Calculated properties

DFT (r2SCAN) predicts that crystalline AlSb (F-43m) containing 6.25 Si_Sb impurities per hundred Sb sites (1.1×10²¹ cm⁻³) (periodic array of neutral dopants, at the undoped r2SCAN+rVV10 lattice, site symmetry -43m) (remark: not checked against measurements) has a mean nearest-neighbor distance of Si of 2.461 Å, a displacement of Si from the lattice site of 0.00 Å and a mean nearest-neighbor distance of the replaced atom in the undoped host of 2.667 Å.